First-principles data

ClF3 on H-terminated Si(110), all top-layer Si dangling bonds capped by H, molecularly adsorbed at 0.80 per nm²; r2SCAN+rVV10 (remark: at best metastable, as a reacted form is lower in r2SCAN+rVV10); shortest Cl_ads–H_surf bond distance 2.01 Å; largest change in Cl-F bond length on adsorption 0.049 Å